DFT results

compound, space group, case, functional, remark, result
Heusler TiCu2Al, -, "Ni dopant on an Al site (NiAl), 1/8 substitution", HSE06, -, energy of substitution 0.99 eV
SnSiGe2, P3m1, "Bi dopant on a Sn site (BiSn) (next to 4 Ge), Bi doping level: 25%", PBEsol, -, lattice constant a 4.105 Å; c-axis length 13.89 Å; average distance from the dopant site to its 4 nearest neighbors 2.784 Å; ΔV/V (per-atom volumes) 2.256 %
intermetallic FeCo2Pt, P4mm, "(110) surface, 5.6 Å thick layer", PBEsol, -, ⟨dNN⟩ 2.419 Å; vertical distance between the film's topmost and bottommost nuclei 3.831 Å; shortest interatomic distance 2.320 Å
NbMoN, P4/nmm, "(110) surface, 8.7 Å film", r2SCAN, -, E_surf 2.40 J/m^2
YCoSn, Pnma, "(100) surface, 10.8 Å film", PBEsol, -, DOS near EF (about ±0.2 eV) 0.754 states/eV per atom
cesium antimonide (Cs2Sb), Pnma, -, r2SCAN, -, formation enthalpy -0.59 eV/atom
BaMgAgGe2, I-4m2, "(100) surface, 9.0 Å film", HSE06, -, DOS near EF (about ±0.2 eV) 0.352 states/eV per atom
zirconium tantalum carbide (ZrTaC), C2/m, -, HSE06, doubtful: it includes the strain energy of another functional's geometry, formation enthalpy -0.71 eV/atom